r²SCAN+rVV10 predicts that the etch step CH3Cl(g) → CH3 (on 1 O) + Cl (on 1 Al), with the surface's O-Al and O-Al formed, and O-Al parted (CH3Cl breaking its C-Cl bond) on Al2O3 (amorphous, clean surface) (1.11 nm² cell) (remark: one patch of a glass that a learned potential made; charges from the smooth valence density) has a Bader charge of the reacting Al atom at the transition state of 2.46 e, a Bader charge of the reacting O atom at the transition state of -1.63 e, a Bader charge of the reacting C atom at the transition state of -0.03 e and a Bader charge of the reacting Cl atom at the transition state of -0.63 e. r²SCAN+rVV10 predicts that the etch step *Al + *NH + HF(g) + HF(g) → *Al-F + *NH-H + HF(g) (HF splitting its H-F bond over Al and NH, with a second HF as the proton's relay) on AlN(10-10) with each topmost Al capped by one OH and each topmost N by one H (0.93 nm² cell) (remark: other bonds change too; the saddle covers only a later part of the step; the surface is metastable, as it has a lower form; charges from the smooth valence density) has a Bader charge of the reacting Al atom at the transition state of 2.44 e and a Bader charge of the reacting N atom at the transition state of -2.06 e.